Calculated properties

the surface reaction RhF_ad → Rh_ad + F_ad on B/Rh(111) (B precoverage 23.8 atoms nm⁻²) (A = 1.01 nm²) was studied in rev-vdW-DF2 (remark: the layer has a lower arrangement that the search missed; the saddle has no imaginary mode on a rigid slab; the surface itself rearranges; counts from the reactant's rearranged layer), where its Rh-F distance in the transition state (breaking bond) equals 2.67 Å, its net Bader charge on the adsorbate in the transition state equals -1.00 e and its zero-point correction to the forward barrier equals -0.01 eV.
Within CCSD(T)//ωB97X-D3(BJ), the gas-phase ion-pair formation e⁻ + ScCl2(SMe) → ScCl2⁺ + SMe⁻ + e⁻ (remark: not checked against measurements) is found to have a thermochemical threshold energy at 0 K of 9.13 eV.
the W/o-Hf0.5Zr0.5O2/W stack in short circuit ((001)-oriented Pca2_1 film, (110)-oriented metal) (8 cation planes thick, ordered alloy, bcc W strained to fit the film, abrupt single-domain model, polarization counted from cubic fluorite, with Ta in place of all the outermost cations and 1/2 O added for each outermost cation at its top interface, polarized away from the top interface) was studied in PBEsol on r2SCAN+rVV10 geometries (remark: not checked against measurements), where its out-of-plane electric field in the film (negative if it opposes the polarization) equals 0.1 MV/cm.
Within r2SCAN+rVV10//rev-vdW-DF2, splitting of SiF2CH3* into co-products CH3* and SiF2* on the (110) face of molybdenum (remark: not checked against measurements) is found to have a reaction energy (each species adsorbed separately) of -0.14 eV.
P21/c ZrO2 with 3.12% of the cations replaced by Be, charge-balanced by O vacancies at 1.56% site concentration (cell and ions relaxed to zero stress, single Zr31BeO63 SQS cell) was studied in DFT (LDA) (remark: not checked against measurements), where its energy relative to the polar Pca21 phase equals -48.4 meV per formula unit.
Within r2SCAN ΔSCF on r2SCAN+rVV10 geometries, a Ru atom (bonded to 4 O, and to Cu of the surface) of intact adsorbed RuO4 on clean Cu(111) surface (surface coverage 1.14 nm⁻²) (remark: its lab check passed, but had no case like this; its calibration, in a metal, may not carry over; less sure for a transition metal in a compound) is found to have a core-level Ru 3d5/2 binding energy (from the Fermi level, calibrated to one measured line) of 281.62 eV.
the product complex for the gas-phase ligand-exchange reaction Al(CH3)2Cl + Si2H6 → AlH(CH3)2 + SiH3SiH2Cl (S = 0) was studied in ωB97X-D3(BJ), where its entropy at 298 K and 1 bar relative to the separated reactants equals -156.5 J/(mol K) and its total Hirshfeld charge on the first reactant's atoms equals 0.00 e.
Within PBEsol on HSE06 geometries, Si_Ga-O_i in IGZO (P2/m) (Ga and Zn ordered in rows, charge 0, spin 1/2, about C1 symmetry, nucleus: Si with 5 O at 1.70 to 1.74 Å, part of the defect, 1.7 Å from the atom with the most spin) (remark: this charge is never the stable one) is found to have a net spin on the atom (in its Voronoi cell) of -0.009 electrons.